SmCrS3 (space group Pnma) (at 600 K) was studied in r2SCAN, where its κ_lat equals 2.2 W/m-K, its monoisotopic lattice thermal conductivity equals 2.3 W/m-K, its lattice thermal conductivity of a polycrystal with 100 nm grains equals 1.8 W/m-K, its lattice thermal diffusivity (D_lat) equals 1.0 mm²/s, its C_V per unit volume equals 2.15 MJ/(m³ K) and its heat-capacity-weighted anharmonic phonon linewidth as a percentage of frequency equals 2.6.
ordered Ba0.8Ca0.2Te (space group R-3m, #166) (temperature: 300 K) was studied in r2SCAN+rVV10, where its κ_lat equals 3.8 W/m-K, its monoisotopic lattice thermal conductivity equals 3.9 W/m-K, its lattice thermal conductivity of a polycrystal with 100 nm grains equals 2.8 W/m-K, its lattice thermal diffusivity (D_lat) equals 3.8 mm²/s, its C_V per unit volume equals 1.00 MJ/(m³ K) and its heat-capacity-weighted anharmonic phonon linewidth as a percentage of frequency equals 1.2.
Ca4VF10 (space group C2/m) (at 300 K) was studied in r2SCAN+U, where its phononic part of the thermal conductivity for heat flow along the crystallographic a axis equals 3.6 W/m-K, its LTC along the b-axis equals 3.9 W/m-K and its lattice thermal conductivity κ_l in the c direction equals 4.5 W/m-K.
CuP2 (space group P21/c, #14) (temperature: 600 K) was studied in r2SCAN, where its phononic part of the thermal conductivity for heat flow along the crystallographic a axis equals 1.5 W/m-K, its LTC along the b-axis equals 1.2 W/m-K and its lattice thermal conductivity κ_l in the c direction equals 1.5 W/m-K.
Within r2SCAN+rVV10, Ba2MgSbAs (space group Cmc21, #36) (temperature: 600 K) is found to have a κ_lat of 0.71 W/m-K, a monoisotopic lattice thermal conductivity of 0.71 W/m-K, a lattice thermal conductivity of a polycrystal with 100 nm grains of 0.58 W/m-K, a lattice thermal diffusivity (D_lat) of 0.60 mm²/s, a C_V per unit volume of 1.18 MJ/(m³ K) and a heat-capacity-weighted anharmonic phonon linewidth as a percentage of frequency of 6.1.
FeMo3S4 (space group P-1, #2) (temperature: 600 K) was studied in r2SCAN, where its κ_lat equals 0.87 W/m-K, its monoisotopic lattice thermal conductivity equals 0.88 W/m-K, its lattice thermal conductivity of a polycrystal with 100 nm grains equals 0.80 W/m-K, its lattice thermal diffusivity (D_lat) equals 0.37 mm²/s, its C_V per unit volume equals 2.36 MJ/(m³ K) and its heat-capacity-weighted anharmonic phonon linewidth as a percentage of frequency equals 7.4.
Within r2SCAN, Li7TaO6 (space group R3) (at 300 K) is found to have a phononic part of the thermal conductivity for heat flow along the crystallographic a axis of 3.4 W/m-K, a LTC along the b-axis of 3.4 W/m-K and a lattice thermal conductivity κ_l in the c direction of 4.7 W/m-K.
Sc2Ti2O7 (space group C2/m, #12) (temperature: 600 K) was studied in r2SCAN, where its phononic part of the thermal conductivity for heat flow along the crystallographic a axis equals 4.0 W/m-K, its LTC along the b-axis equals 3.3 W/m-K and its lattice thermal conductivity κ_l in the c direction equals 3.4 W/m-K.
Within r2SCAN, ZnAlAsS (space group R3m, #160) (temperature: 600 K) is found to have a κ_lat of 7.7 W/m-K, a monoisotopic lattice thermal conductivity of 7.8 W/m-K, a lattice thermal conductivity of a polycrystal with 100 nm grains of 4.4 W/m-K, a lattice thermal diffusivity (D_lat) of 4.1 mm²/s, a C_V per unit volume of 1.89 MJ/(m³ K) and a heat-capacity-weighted anharmonic phonon linewidth as a percentage of frequency of 2.4.
Within r2SCAN+rVV10, Bi2MnS4 (space group Fd-3m, #227) (temperature: 300 K) is found to have a κ_lat of 2.3 W/m-K, a monoisotopic lattice thermal conductivity of 2.3 W/m-K, a lattice thermal conductivity of a polycrystal with 100 nm grains of 1.6 W/m-K, a lattice thermal diffusivity (D_lat) of 1.5 mm²/s, a C_V per unit volume of 1.54 MJ/(m³ K) and a heat-capacity-weighted anharmonic phonon linewidth as a percentage of frequency of 4.1.
Within r2SCAN, Ba3Zn3(TeO6)(PO4)2 (space group P321, #150) (temperature: 300 K) is found to have a phononic part of the thermal conductivity for heat flow along the crystallographic a axis of 1.3 W/m-K, a LTC along the b-axis of 1.3 W/m-K and a lattice thermal conductivity κ_l in the c direction of 2.2 W/m-K.
BaCuScTe2Se (space group Cmcm, #63) (temperature: 300 K) was studied in r2SCAN+rVV10, where its phononic part of the thermal conductivity for heat flow along the crystallographic a axis equals 3.1 W/m-K, its LTC along the b-axis equals 1.7 W/m-K and its lattice thermal conductivity κ_l in the c direction equals 2.5 W/m-K.